Calculated properties

Q: What does r²SCAN+rVV10 give for the (110) surface of Sc4AsSe4 (I4/m) (12.0 Å film)?
A: The mean density of states in a window of roughly ±0.2 eV centred on E_F is 0.314 states/eV per atom.

Q: What does r²SCAN give for the Si_{Al} defect in AlHf3N (#63) (1 in 6)?
A: The mean density of states in a window of roughly ±0.4 eV centred on E_F is 0.452 states/eV per atom.

Task: estimate the MACE-MPA-0+D3(BJ) (machine-learned potential) result for Sb6Se4Te5 (#12).
Answer: shear modulus (VRH average) 15.14 GPa, modulus of elasticity (Hill average) 39.30 GPa and Poisson's ratio (Hill) 0.298

Q: What does r²SCAN give for the (010) Rh6VMg5 surface (#65) (6.5 Å film)?
A: The surface energy is 1.58 J/m2.

Task: estimate the mBEEF result for the (100) Pd2Ta surface (#71) (4.3 Å film) (remark: doubtful: it includes the strain energy of another functional's geometry).
Answer: surface energy 2.19 J/m2

Q: What does r²SCAN+SOC give for the Cl_{Te} defect (next to 3 Hg and 1 Mg) in Hg2MgSTe2 (#8) (1 in 12) (remark: doubtful: it includes the strain energy of another functional's geometry)?
A: The substitution energy E_sub is -0.49 eV.

Task: estimate the SevenNet-l3i5 (machine-learned potential) result for the Cl_{N} defect (next to 3 Hf and 3 Zr) in TiZr4Hf3N8 (#166) (1 in 16).
Answer: substitution energy E_sub 3.40 eV

Q: What does HSE06 give for vanadium incorporated on the Ti sublattice in PdTiGe (#157) (1 in 9)?
A: The substitution energy E_sub is 1.32 eV.